First-principles data

When the (001) face of Ba2Sr2Zn (I4/mmm, No. 139) (13.4-Å-thick slab) is calculated with r2SCAN, the density of states within about 0.2 eV of the Fermi energy is 1.278 states/eV per atom.
When Mn8Si (I4/mmm) is calculated with LDA, the density of states within about 0.2 eV of the Fermi energy is 1.260 states/eV per atom.
When the (001) surface of Au6Ag5In (Immm) (12.2 Å film) is calculated with HSEsol (remark: doubtful), the density of states within about 0.2 eV of the Fermi energy is 0.274 states/eV per atom.
When the (10-10) face of B6CrHf2 (P6/mmm, No. 191) (18.4-Å-thick slab) is calculated with PBEsol, the density of states within about 0.2 eV of the Fermi energy is 0.284 states/eV per atom, the degree of spin polarisation around EF is 29.77 % and the largest single-site spin moment (m_max) is 1.596 μ_B.
We ran PBEsol on the (110) face of MoPdTi2 (Fm-3m, No. 225) (8.8-Å-thick slab) and found that its density of states within about 0.2 eV of the Fermi energy is 0.813 states/eV per atom.
When Mo2P3As (Cm) is calculated with HSE06, the density of states within about 0.2 eV of the Fermi energy is 0.116 states/eV per atom.
We ran HSE06 on the (100) face of Fe7Si (I4/mmm, No. 139) (9.8-Å-thick slab) and found that its density of states within about 0.2 eV of the Fermi energy is 0.360 states/eV per atom, its degree of spin polarisation around EF is -28.31 % and its largest single-site spin moment (m_max) is 3.060 μ_B.
When the (100) face of BaGa3Mg (I-4m2, No. 119) (13.5-Å-thick slab) is calculated with r2SCAN, the density of states within about 0.2 eV of the Fermi energy is 0.418 states/eV per atom.
When the (100) face of BaGa4 (I4/mmm, No. 139) (11.3-Å-thick slab) is calculated with PBEsol (remark: doubtful), the density of states within about 0.2 eV of the Fermi energy is 0.487 states/eV per atom.
We ran PBEsol on the (001) face of P2Ru4Y (P4_2/mnm, No. 136) (9.4-Å-thick slab) and found that its density of states within about 0.2 eV of the Fermi energy is 1.055 states/eV per atom.
When the (11-20) face of Au2BiSn (P-6m2, No. 187) (8.9-Å-thick slab) is calculated with BLYP, the density of states within about 0.2 eV of the Fermi energy is 0.471 states/eV per atom.
When a (100)-oriented film of Al8Ru (≈13-Å-thick layer, film plane {110} in the underlying cubic frame, outermost Al exchanged for Ti) is calculated with PBEsol, the density of states within about 0.2 eV of the Fermi energy is 0.839 states/eV per atom, the degree of spin polarisation around EF is -1.61 % and the largest single-site spin moment (m_max) is 0.269 μ_B.
When BHf4In2N (P-3m1, No. 164) is calculated with r2SCAN, the density of states within about 0.2 eV of the Fermi energy is 0.339 states/eV per atom.
We ran HSE06 on the (100) face of Ge5Y2 (Pmmn, No. 59) (5.8-Å-thick slab) (remark: doubtful) and found that its density of states within about 0.2 eV of the Fermi energy is 0.502 states/eV per atom.
When the (10-10) surface of La2CrAl3 (P63/mmc) (9.9 Å film) is calculated with r2SCAN+rVV10, the density of states within about 0.2 eV of the Fermi energy is 0.569 states/eV per atom, the degree of spin polarisation around EF is 15.89 % and the largest single-site spin moment (m_max) is 3.696 μ_B.
We ran HSEsol on the (110) surface of NiAu4Ag (P4/mmm) (8.1 Å film) and found that its density of states within about 0.2 eV of the Fermi energy is 0.318 states/eV per atom.
When La2PdRh2 (P4/mbm, No. 127) is calculated with PBEsol, the density of states within about 0.2 eV of the Fermi energy is 0.466 states/eV per atom.
When Ir4Nb5Pd (P4/mmm, No. 123) is calculated with r2SCAN+SOC, the density of states within about 0.2 eV of the Fermi energy is 0.796 states/eV per atom.
When the (100) face of Sn2TmZn (P4/nmm, No. 129) (4.4-Å-thick slab) is calculated with PBEsol, the density of states within about 0.2 eV of the Fermi energy is 2.619 states/eV per atom, the degree of spin polarisation around EF is -74.23 % and the largest single-site spin moment (m_max) is 1.248 μ_B.
We ran N12 on a sheet of Zr2SSeTe2 (Pm) (1 layer) and found that its density of states within about 0.2 eV of the Fermi energy is 0.205 states/eV per atom.
We ran r2SCAN on FeIr5In4 (P4/mmm) and found that its density of states within about 0.2 eV of the Fermi energy is 0.365 states/eV per atom, its degree of spin polarisation around EF is -23.41 %, its Hill shear modulus is 68.81 GPa, its polycrystalline Young's modulus (Hill) is 185.7 GPa, its C11 is 306.4 GPa and its C12 is 119.1 GPa.
When the (010) face of Mg5Rh6V (Cmmm, No. 65) (12.9-Å-thick slab) is calculated with vdW-DF-C09, the density of states within about 0.2 eV of the Fermi energy is 0.445 states/eV per atom.
We ran PBEsol on the (11-20) face of AlC2Mn4Sn (P-6m2, No. 187) (4.4-Å-thick slab) (remark: not the ground state) and found that its density of states within about 0.2 eV of the Fermi energy is 0.786 states/eV per atom, its degree of spin polarisation around EF is -19.13 % and its largest single-site spin moment (m_max) is 2.261 μ_B.
We ran HSE06 on the (110) face of AgIn4La5 (P4/mmm, No. 123) (10.4-Å-thick slab) and found that its density of states within about 0.2 eV of the Fermi energy is 0.654 states/eV per atom.